| Crystal | System | Functional | Remark | Result |
|---|---|---|---|---|
| amorphous HfO2 with 6.7 OH per nm² | surface O atom (bonded to 2 Hf, and to C of the adsorbate; 2.3 Å below the adsorbate-free surface's top heavy atom) beside intact adsorbed CF2, coverage 0.84 per nm² | r2SCAN+rVV10 | one small patch, and a learned potential made the glass; partly dissociated, with a bond stretched by over 18%; at best metastable, as a reacted form is lower; a bond of the surface opens | minimum O–Hf bond length 2.15 Å; largest bonded O–Hf distance 2.28 Å; O–C(ads) bond length 1.35 Å |
| α-cristobalite SiO2(101) slab with 4.9 single Si–OH groups per square nanometer of surface | reaction OH* + phenol → OPh* + H2O (surface group's replacement), 1.63 nm² cell | HSE06-D3(BJ)//r2SCAN+rVV10 | - | calculated E_gap (thin slab, incl. surface states, before reaction) 7.75 eV; highest occupied level of the slab relative to the vacuum level before the reaction -9.19 eV; lowest unoccupied energy level of the starting slab with respect to vacuum -1.44 eV; calculated thin-slab band gap with surface states for the activated complex 5.31 eV; calculated thin-slab band gap including surface states after the reaction and removal of any gaseous product 5.52 eV; highest occupied level of the slab relative to the vacuum level after the reaction and removal of any gaseous product -6.71 eV |